Calculated properties

[r2SCAN+rVV10] a-SiOₓ (x = 1.75, Si₄₀O₇₀ model), reaction Si-O + H2 → Si-H + H-O of one molecule with one Si-O bond, at one 1.65 Å bond picked for a low transition state, with the attacked Si bonded to 3 O and 1 Si, and the leaving O to 2 Si at an angle of 135° to the bond, in the product (remark: the glass is a bond-switching model): distance from the attacked Si to the leaving O = 2.95 Å, distance from the attacked Si to the molecule's attacking H = 1.47 Å, distance from the molecule's attacking H to the transferred H = 3.03 Å, distance from the leaving O to the transferred H = 0.97 Å
[r2SCAN+rVV10] Si₂N₂O (amorphous), reaction Si-O + CH3OH → Si-OCH3 + H-O of one molecule with one Si-O bond, product of attack on Si bonded to 1 O and 3 N at one representative 1.64 Å bond, displacing O bonded to 2 Si at 114° to that bond (remark: a learned potential made the glass; other bonds change too; the attacked bond doesn't fully break): distance from the attacked Si to the leaving O = 1.82 Å, distance from the attacked Si to the molecule's O = 2.00 Å, distance from the molecule's O to the transferred H = 3.19 Å, distance from the leaving O to the transferred H = 1.03 Å
[r2SCAN+rVV10] amorphous TiSi2O6, reaction Si-O + NH3 → Si-NH2 + H-O of one molecule with one Si-O bond, at one 1.63 Å bond picked as typical, with the attacked Si bonded to 4 O, and the leaving O to 2 Si at an angle of 126° to the bond, with the molecule beside it, before it reacts (remark: a learned potential made the glass; other bonds change too): distance from the attacked Si to the leaving O = 1.63 Å, distance from the attacked Si to the molecule's N = 5.31 Å, distance from the molecule's N to the transferred H = 1.02 Å, distance from the leaving O to the transferred H = 3.89 Å
[r2SCAN+rVV10] porous organosilicate glass (SiCOH) with two methyl groups to three Si (modelled as Si27C18O45H54), reaction Si-O + H2S → Si-SH + H-O of one molecule with one Si-O bond, at one 1.62 Å bond picked as typical, with the attacked Si bonded to 3 O and 1 C, and the leaving O to 2 Si at an angle of 141° to the bond, in the product (remark: the glass is a bond-switching model): distance from the attacked Si to the leaving O = 3.51 Å, distance from the attacked Si to the molecule's S = 2.12 Å, distance from the molecule's S to the transferred H = 2.91 Å, distance from the leaving O to the transferred H = 0.97 Å